InGaGe2O7 (No. 74) by PBEsol (remark: doubtful: the cell and its end members may not have kept one structure) -> energy of mixing from In2Ge2O7 and Ga2Ge2O7 in the Fd-3m structure -4.409 meV/atom